Ru(0001) (clean surface), N atom (bonded to 2 C and Mo) of intact adsorbed Mo(NtBu)2(NMe2)2, θ = 0.63 nm⁻² by r²SCAN ΔSCF on r²SCAN+rVV10 geometries (remark: not checked against measurements; partly dissociated, with a bond stretched by over 18%) -> core-level N 1s binding-energy shift (relative to N bonded to 2 C and Mo in gaseous Mo(NtBu)2(NMe2)2, after adding the adsorbate-free surface's work function) -0.25 eV, initial-state part of the N 1s shift (relative to N bonded to 2 C and Mo in gaseous Mo(NtBu)2(NMe2)2, after adding the adsorbate-free surface's work function) 1.75 eV, final-state (screening) part of the N 1s shift (relative to N bonded to 2 C and Mo in gaseous Mo(NtBu)2(NMe2)2, after adding the adsorbate-free surface's work function) -2.00 eV
Mo(110) (clean surface), C atom (bonded to H and 2 C, and to 2 Mo of the surface) of intact adsorbed NiCp2, θ = 0.89 nm⁻² by PBEsol ΔSCF on r²SCAN+rVV10 geometries (remark: its lab check passed, but had no case like this; partly dissociated, with a bond stretched by over 18%; at best metastable, as a reacted form is lower) -> BE(C 1s) relative to the Fermi edge with single-line experimental calibration 284.26 eV
the gas-phase dissociative ionization e⁻ + BMe2(OPh) → BMe(OPh) + CH3⁺ + 2 e⁻ by ωB97M-V//ωB97X-D3(BJ) (remark: not checked against measurements) -> thermochemical threshold at 0 K 14.27 eV
gaseous AlMe(OtBu), name: (tert-butoxo)(methyl)aluminium by G0W0@ωB97X-D3(BJ)//ωB97X-D3(BJ) (remark: not checked against measurements) -> binding energy of occupied level 13 counted down from the HOMO, degenerate levels counted once 18.6 eV, binding energy of occupied level 14 counted down from the HOMO, degenerate levels counted once 21.9 eV, binding energy of occupied level 15 counted down from the HOMO, degenerate levels counted once 22.4 eV, binding energy of occupied level 16 counted down from the HOMO, degenerate levels counted once 24.8 eV, binding energy of occupied level 17 counted down from the HOMO, degenerate levels counted once 30.1 eV
IrH(CO)4* → Ir(CO)4* + H* on Ir(111) already carrying 7.8 × 10¹⁴ O adatoms/cm², periodic surface cell of 1.03 square nanometres by harmonic transition-state theory on r²SCAN+rVV10//rev-vdW-DF2 (remark: the same calculation in rev-vdW-DF2 missed its lab check on clean surfaces' barriers; the layer rearranges into a higher form than its reference, and a lower one may exist; an adsorbed state may be short-lived; may be too fast, as any rise to the separated fragments isn't counted) -> log10 k_fwd (s⁻¹) at 200 °C 12.5, log10 k_fwd (s⁻¹) at 300 °C 12.6, log10 k_fwd (s⁻¹) at 400 °C 12.6
the gas-phase oxidative addition Cu(acac) + SiH2Cl2 → CuH(SiHCl2)(acac), acac: acetylacetonate by ωB97X-D3(BJ) -> entropy of activation at 298 K and 1 bar relative to the separated reactants on the triplet path -162.4 J/(mol K), ZPE(TS) − ZPE(separated reactants) for the triplet channel -1.9 kJ/mol
one Pb atom on a substrate-free 1T-SnS2 single layer with an isolated S vacancy in the upper atomic plane of S by rev-vdW-DF2 on r²SCAN+rVV10 geometries (remark: not checked against measurements) -> penetration barrier from above, relative to the landing site 1.57 eV, ΔE‡ for upward passage through the sheet, relative to the landing site on the lower face 1.65 eV
surface reaction O2(a) → 2 O(a) on rhodium (111) precovered with 1.9 MeCp per square nanometre, periodic surface cell of 1.57 square nanometres by harmonic transition-state theory on optB88-vdW//rev-vdW-DF2 (remark: the same calculation in rev-vdW-DF2 missed its lab check on clean surfaces' barriers; any barrier to entering the layer is left out) -> log10(sr) at 300 °C, with sr the reactive sticking coefficient without blocking by the layer 0.0